Task: estimate the r2SCAN+rVV10 result for a surface Ru atom (bonded to O and 9 Ru, and to N of the adsorbate; 1.1 Å below the adsorbate-free surface's top heavy atom; one of 2 alike) beside intact adsorbed benzotriazole on O-precovered Ru(0001) (0.25 ML, hcp sites, 2×2) (at a coverage of 0.99/nm²).
Answer: d(Ru–O) 2.03 Å, shortest Ru-Ru bond distance 2.59 Å, d_max(Ru–Ru) 2.87 Å and length of the Ru-N bond to the adsorbed species 2.18 Å

Task: estimate the r2SCAN+rVV10 on rescaled rev-vdW-DF2 geometries result for Zn substituting for one Mo atom 2.3 Å beneath the stepped Mo(321) surface (remark: the same calculation in rev-vdW-DF2 missed its lab check on pure metals).
Answer: reaction energy ΔE for host + Zn(s) → Zn-substituted host + Mo(s) 0.67 eV and solute segregation energy (zero at the corresponding site 4.0 Å deep, negative where this site is more stable) 0.13 eV

Q: What does HSE06 give for W on Cd's site in wurtzite CdS (P63mc)?
A: The PL band width W(300 K) for hole capture by the +1 state is 0.40 eV.

Q: What does optB88-vdW//rev-vdW-DF2 give for *CFO → *CO + *F over Ir(211) (remark: the same calculation in rev-vdW-DF2 missed its lab check; the saddle is mainly another motion than the bond's breaking)?
A: The activation barrier relative to the adsorbed reactant is 0.51 eV.

Q: What does ωB97X-D3(BJ) give for the gas-phase reaction CH3CH2SH + cyclo[CH2SiH2CH2SiH2] → CH3CH2SSiH2CH2SiH2CH3 (second reactant: a molecular model of a carbosilane ring of two Si; surface modeled: a low-k organosilicate)?
A: The q(Si) at the reaction center of the product molecule (Hirshfeld) is 0.29 e.

Task: estimate the ωB97X-D3(BJ) result for an intermediate of the gas-phase reaction Ru(C2H5)Cp(CO)2 + B(OH)(OSiH3)2 → Ru(OB(OSiH3)2)Cp(CO)2 + C2H6 (singlet, whose only reacting bonds are the old Ru-C and the new H-C; second reactant: a molecular model of boron's hydroxyl; surface modeled: silica).
Answer: H–C separation for the bond created by the reaction 1.15 Å and H–C Mayer BO (bond made in the reaction) 0.70

Task: estimate the rev-vdW-DF2//r2SCAN+rVV10 result for CH2 on clean Ge(100)-p(2×2) with buckled dimers (coverage 0.78 per nm², reacted: its C on 2 Ge, inserted into a surface bond, and in the surface 1 Ge-Ge bond opened) (remark: the same calculation in r2SCAN+rVV10 missed its lab check; other products may be lower).
Answer: reactive adsorption energy from the gas (negative if exothermic) -4.16 eV

Task: estimate the HSE06 result for Pt substituting for Se in free-standing monolayer 1T-PtSe2 (remark: depends on the cell's size; a hybrid suits the metal reservoir poorly; not checked against measurements).
Answer: formation energy when neutral (from fcc Pt and solid Se) 1.72 eV, formation energy in charge state 0 with the chemical potentials at the Pt-rich limit 0.95 eV and formation energy in charge state 0 with the chemical potentials at the Se-rich limit 3.28 eV

Q: What does CCSD(T)//ωB97X-D3(BJ) give for the gas-phase dissociative ionization e⁻ + CH3C≡CH → CH3CC⁺ (rearranged) + H + 2 e⁻ (parent molecule: propyne)?
A: The thermochemical threshold E_th(0 K) is 14.34 eV.

Q: What does B3LYP-D4/C-PCM with no outer waters give for the aqueous [Zn(C3H4N2)(H2O)5]²⁺ ion (octahedral, singlet, ligand bound by 1 ring N, protonated at ring N; ligand, in any protonation state: pyrazole)?
A: The bond distance between the zinc centre and the N donor in the ligand ring is 2.067 Å, the shortest Zn–O_w bond distance is 2.135 Å and the longest Zn–OH2 bond length is 2.177 Å.

Q: What does DD-PBE0 give for the O-site N dopant in a-InGaZnO4 (270 K/ps quench) (O site, original bond lengths 1.84 Å (Ga), 2.05 Å (Zn), 2.14 Å (In), 2.18 Å (Zn)) (remark: a learned potential made the glass; not checked against measurements, and a related check on crystals missed; a single hole may be bound too weakly; one site in one model)?
A: The effective Hubbard correlation energy U of the defect is 0.25 eV.

Q: What does HSE06 give for a pair made of F incorporated on the O sublattice and F incorporated on the O sublattice (FO–FO) in monoclinic HfO2 (P21/c, monoclinic) (charge-state-specific ground-state geometry) (remark: the supercell may bias an open shell's anisotropy; not checked against measurements)?
A: The E_f(strained) − E_f(unstrained) for q = -1 at E_F = E_VBM, hydrostatic ΔV/V_0 = -1.5% is -16 meV, the E_f(strained) − E_f(unstrained) for q = -1 at E_F = E_VBM, hydrostatic ΔV/V_0 = +1.5% is 29 meV, the strain-induced shift in formation energy under -2% in-plane biaxial strain on (001), q = -1, E_F = E_VBM is 12 meV, the strain-induced shift in formation energy under +2% in-plane biaxial strain on (001), q = -1, E_F = E_VBM is 12 meV, the ΔE_f (q = -1, E_F = E_VBM) at -1% strain under uniaxial stress along [100] is -35 meV and the ΔE_f (q = -1, E_F = E_VBM) at +1% strain under uniaxial stress along [100] is 37 meV.

Task: estimate the r2SCAN with semicore states result for an In atom (bonded to 5 O at 2.03 to 2.24 Å) in amorphous In-Ga-Zn oxide (In:Ga:Zn = 5:1:3) (defect-free, quenched sample 3) (remark: such values missed their lab check, which had only other elements; a learned potential made the glass).
Answer: ¹¹⁵In C_Q -168 MHz

Task: estimate the ωB97M-V//r2SCAN+rVV10 result for NMe3 adsorbed on amorphous SiO2 with 4.1 OH per nm² (adsorbed without dissociation, 0.69/nm²) (remark: the same calculation in r2SCAN+rVV10 missed its lab check; one small patch, and a learned potential made the glass; the surface is metastable, as it has a lower form; at best metastable, as a reacted form is lower in r2SCAN+rVV10).
Answer: binding energy to the surface (negative if bound) -0.88 eV

Task: estimate the r2SCAN+rVV10 result for a surface Cu atom (bonded to 9 Cu, and to Ge of the adsorbate; level with the adsorbate-free surface's top heavy atom; one of 2 alike) beside intact adsorbed Ge2H6 on adsorbate-free Cu(111) (at a coverage of 1.14/nm²) (remark: partly dissociated, with a bond stretched by over 18%; at best metastable, as a reacted form is lower).
Answer: shortest Cu-Cu bond distance 2.48 Å, d_max(Cu–Cu) 2.57 Å and length of the Cu-Ge bond to the adsorbed species 2.86 Å

Q: What does HSE06 give for P42/nmc tetragonal ZrO2 containing 12.5% lanthanum and 12.5% niobium on the metal sites (fully relaxed Zr24La4Nb4O64 supercell, one special quasi-random structure) (remark: not checked against measurements; the tetragonal cell is distorted, and is tetragonal only on average)?
A: The average high-frequency dielectric constant ε_∞ is 4.73.